* InSbSe3 (space group No. 36), uniaxial [100] strain of -3%: r2SCAN+D3(BJ) lowest optical-branch frequency at the BZ center (negative for an imaginary mode) 27.72 cm⁻¹